Computed values

| Compound | Symmetry | Case | Method | Remark | Result |
|---|---|---|---|---|---|
| a-InGaZnO (In:Ga:Zn = 3:1:1) | - | In atom (bonded to 6 O; 3.54 Å from the defect) (the higher in coupling of 2 such) at an O vacancy with one H 2.1 Å away (charge -1; as H on metal; the missing O was bonded to 1 In and 3 Zn; the metals nearest to the vacant site are Zn at 1.6 Å, Zn at 1.9 Å, In at 2.0 Å, Zn at 2.7 Å and Zn at 3.3 Å) | r²SCAN | such values missed their lab check, which had only other elements; a learned potential made the glass; it may ionize in a larger cell; metals trap two of the electrons, and in HSE06 such forms are almost never as stable as charge +1 | ¹¹⁵In quadrupolar coupling constant C_Q 217 MHz; quadrupole asymmetry parameter η 0.42 |
| non-crystalline In-Ga oxide of metal composition In:Ga = 3:1 | - | In atom (bonded to 6 O; 3.74 Å from the defect) at interstitial H (charge -1; as H on metal; nearest metals In at 1.8 Å, Ga at 2.1 Å, In at 2.7 Å, In at 2.9 Å and In at 3.3 Å) | r²SCAN | not checked against measurements; a learned potential made the glass; usually not the lowest form at this charge; without the cell's charged background, about 0.2 eV higher per unit of positive charge; with the core hole its sign may differ | initial-state In 1s core-level shift (CLS) from the mean In binding energy in the defect-free film 0.26 eV; initial-state In 1s core-level shift (CLS) from the same atom's binding energy in the pristine structure -0.02 eV |
| orthorhombic N2 O1 Si2 | Cmc21 | pair made of B replacing Si and B replacing Si, charge -1, spin 1/2, about C1 symmetry, nucleus: N with 1 B at 1.59 Å and 2 Si at 1.71 to 1.73 Å, 2.64 Å from the atom with the most spin | HSE06 | - | p contribution to the site's PAW-sphere spin magnetisation 0.023 electrons |
| gaseous CoCl2(OMe2) | - | name: dichloro(dimethyl ether)cobalt | binary-encounter-Bethe (BEB) theory on G0W0 levels//ωB97X-D3(BJ) | not checked against measurements | maximum total EI cross section 17.2 Å²; electron impact energy at maximum σ_ion 84 eV |
| bare (110) face of GaAs | - | surface Ga atom (bonded to 3 As, and to O of the adsorbate; 0.3 Å below the adsorbate-free surface's top heavy atom) beside the adsorbed product of the step MeOH → OMe* + H* (MeOH dissociates at a bond to H), coverage 0.74 per nm² | r2SCAN on r2SCAN+rVV10 geometries | the product may have lower forms | ground-state Bader charge of Ga 1.06 e; Bader charge on Ga in the core-hole state, including the charge of the hole 1.09 e |
| additional calcium atom in the amorphous Zn2SiO4 matrix | - | Fermi level at mid-gap | r2SCAN+rVV10 on r2SCAN geometries | not checked against measurements; a learned potential made the glass | equilibrium charge state 2 e |
| diamond cubic Si | - | pair made of Sn at a substitutional site and Te at a substitutional site, net spin 0 μB at charge +2 and 1 μB at charge +1 | r²SCAN | depends on the cell's size; such barriers missed their lab check, and real ones can be far lower | classical hole capture barrier at charge +1 from the configuration coordinate diagram 0.77 eV; activation barrier for capture of a hole at charge +1, Marcus model 1.49 eV |
| C DB (three Si back bonds) with the DB atom replaced by Sb near the interface of SiO2 on the (0001) and (000-1) faces of 4H-SiC | - | 1.0 Å into the 4H-SiC from interface 2, the C face, (000-1), of 4H-SiC against SiO2 | TASK | one site in one model; its depth differs with its charge; the same calculation in HSE06 missed its lab check | thermodynamic transition level ε(+1/0) relative to the 4H-SiC valence band maximum 0.30 eV |
| BCl3 adsorbed on bare monoclinic WO3(001) | - | coverage 0.92 per nm², intact | r2SCAN+rVV10 | not checked against measurements | adsorption energy E_ads (negative = exothermic) -1.07 eV |
| Ni(acac)2 adsorbed on Ni/Si-terminated NiSi(111) precovered with 2.6 N(CH3)2 per nm² | - | 1.54 nm² cell, acac: acetylacetonate | rev-vdW-DF2 | this method missed its lab check on clean surfaces; the layer rearranges into a higher form than its reference, and a lower one may exist; an adsorbed state may be short-lived | E_ads (negative if bound) -0.90 eV; ΔΔE_ads vs. clean surface (positive = weaker binding) 1.57 eV |
| β-Si3N4(0001) with 6.0 NH2 and 6.0 NH per nm² after 6.0 NH2 per nm² were exchanged for Cl | - | one impact of a neutral 50 eV Ar atom, incident along the normal, on a line that passes 0.08 Å from H 0.7 Å above the top and 0.49 Å from N 0.1 Å below the top, slab at 0 K | r2SCAN molecular dynamics | not checked against measurements; one trajectory, not a mean | final kinetic energy of the scattered Ar atom 4.40 eV; reflected Ar energy as a percentage of its incident energy 8.8 %; kinetic energy of the H ejected from the front 4.34 eV; exit angle of the H ejected from the front (from the normal) 8 degrees; polar exit angle θ_f of scattered Ar, measured from the normal 6 degrees; total scattering angle of reflected Ar with respect to the incident beam direction 174 degrees |
| surface SiH3N(CH3)2 splitting into N(CH3)2 and SiH3, all adsorbed, on Co/Si-terminated CoSi(100) precovered with 1.9 C5H5 (Cp) per nm² | - | 1.56 nm² cell | harmonic transition-state theory on r2SCAN+rVV10//rev-vdW-DF2 | the same calculation in rev-vdW-DF2 missed its lab check on clean surfaces' barriers; it may split as it lands; the slab's lower magnetic state isn't used; may be too fast, as any rise to the separated fragments isn't counted | log10(k_1/s⁻¹), forward step, T = 200 °C 1.1; log10(k_1/s⁻¹), forward step, T = 300 °C 3.2; log10(k_1/s⁻¹), forward step, T = 400 °C 4.7 |
| monoclinic ZrO2 | - | pair made of Cl replacing O and Nb replacing Zr, charge +1, spin 1/2, on the O site with 3 Zr at a mean 2.09 Å, about C1 symmetry | r2SCAN on HSE06 geometries | - | total chlorine spin population 0.03 electrons; total niobium spin population 0.70 electrons; total oxygen spin population 0.20 electrons; total zirconium spin population 0.07 electrons |
| HF-induced Si–Si bond breaking in the water-solvated silicon model cluster SiH3-SiH3 | - | no further explicit waters, etchant at 1 mol/L, direct path with no adduct | ωB97M-V/C-PCM//B3LYP-D4 | this method missed its lab check | Gibbs energy of activation at 25 °C taken as the largest increase from the reactants or any preceding minimum 189.7 kJ/mol; log10 k (Eyring, per bond, k in s⁻¹, 25 °C, 1 M etchant) -20.4 |
| amorphous In-Zn oxide (In:Zn = 1:3) | - | O atom (bonded to 1 In and 3 Zn; to 1 In and 4 Zn without the defect; 3.06 Å from the defect) at an O vacancy holding two H (charge +2; as one H on metal and a hydroxyl; the missing O was bonded to 1 In and 3 Zn; nearest metals In at 1.9 Å, Zn at 2.2 Å, Zn at 2.2 Å, Zn at 2.3 Å and In at 3.3 Å) | HSE06 on r2SCAN geometries | such values missed their lab check; a learned potential made the glass | ¹⁷O quadrupolar coupling constant C_Q 3.05 MHz |
| MoCl5 on the pristine bixbyite In2O3 (111) surface | - | coverage 0.56 per nm², intact | r2SCAN+rVV10 | partly dissociated, with a bond stretched by over 18%; at best metastable, as a reacted form is lower in r2SCAN+rVV10; a bond of the surface opens | deformation energy of the substrate 2.51 eV; deformation energy of the adsorbate 2.29 eV; interaction term of the adsorption energy, with adsorbate and surface in their deformed geometries -7.93 eV; E_c^nl contribution to E_ads -0.59 eV; change in zero-point energy upon adsorption 0.03 eV; highest normal-mode wavenumber of the adsorbate in the harmonic approximation 752 cm^-1 |
| non-crystalline In-Ga oxide of metal composition In:Ga = 1:2 | - | O atom (bonded to 1 In and 2 Ga; 3.65 Å from the defect) at an O vacancy (charge +2; the missing O was bonded to 2 In and 1 Ga; nearest metals Ga at 2.0 Å, In at 2.1 Å, In at 2.5 Å, In at 3.0 Å and In at 3.2 Å) | r²SCAN | such values missed their lab check; a learned potential made the glass | ¹⁷O quadrupolar coupling constant C_Q 6.89 MHz; quadrupole asymmetry parameter η 0.22 |
| amorphous In-Ga-Zn oxide (In:Ga:Zn = 1:4:1) | - | 11 O atoms (those within 4 Å of the defect) at an O vacancy (charge 0; the missing O was bonded to 3 Ga; nearest metals Ga at 1.4 Å, Ga at 1.7 Å, Ga at 2.0 Å, Ga at 3.3 Å and Ga at 3.7 Å) | r²SCAN | not checked against measurements; a learned potential made the glass; includes a lasting rearrangement of the glass | mean initial-state chemical shift in O 1s binding energy with respect to the same sites in the defect-free host 0.45 eV |
| wurtzite AlN | P63mc | pair made of Li replacing Al and Y replacing Al, charge -1, spin 1/2, about Cs symmetry, nucleus: Al with 4 N at 1.87 to 1.90 Å, 3.09 Å from the atom with the most spin | PBEsol on HSE06 geometries | - | aluminum-27 nuclear quadrupole coupling eQV_zz/h -1.70 MHz; spin-up minus spin-down electron count in the atom's Voronoi cell 0.000 electrons |
| Sb in place of one Ti atom 4.2 Å below the Si-terminated C49-TiSi2(021) surface | - | axes a < c < b | BEEF-vdW on rescaled rev-vdW-DF2 geometries | the same calculation in rev-vdW-DF2 missed its lab check on pure metals; the real surface would probably be partly covered by its own adatoms; reference state: metastable, as a structure with a displaced host atom lies over 1 eV lower | energy of the impurity at this site relative to the same kind of site 4.5 Å deep (negative means more stable here) 0.18 eV |
| hydroxylated m-HfO2(001) with 7.6 bridging OH per nm² | - | reaction O-H* + (O)2SiCl2* → (O)3SiCl* + HCl (later ligand exchange; following O-H* + SiCl4 → O-SiCl3* + HCl and then O-H* + O-SiCl3* → (O)2SiCl2* + HCl; the grafted Si is bonded to three O of the surface), 1.06 nm² cell | r2SCAN+rVV10 | the saddle covers only part of the step; the saddle may be that of another motion; so low a frequency is only rough | lower bound on the imaginary frequency of the transition state 31 cm^-1 |
| reaction Mo(C6H6)2* + O* → Mo(C6H6)* + cyclo[CH(O)CHCHCHCHCH]* on Mo(111) | - | - | rev-vdW-DF2 | this method missed its lab check; the path may rise further; only an estimate, as no saddle converged | energy barrier measured from the isolated adsorbed reactants 0.81 eV |
| CuAu-ordered GaAlAs2 | P-4m2 | Rh on Al's site, an ordered alloy | DD-RSH-CAM | less sure for a partly filled d or f shell; a charge may not be stable | transition level ε(2+/+) measured from the VBM 0.17 eV; transition level ε(2+/+) measured down from the CBM 1.85 eV; transition level ε(−/2−) measured from the VBM 1.84 eV; transition level ε(−/2−) measured down from the CBM 0.17 eV |
| the reaction SiH3CH3* → SiH2CH3* + H* on Si-terminated CoSi2(111) precovered with 1.8 PF3 per nm² | - | 1.12 nm² cell | rev-vdW-DF2 | - | Si–H distance in the transition state, breaking bond 1.73 Å; magnitude of the imaginary frequency at the transition state in the rigid-slab approximation 513 cm^-1; Q_ads^TS (Bader, net) -0.10 e; ΔZPE‡ (forward) -0.06 eV |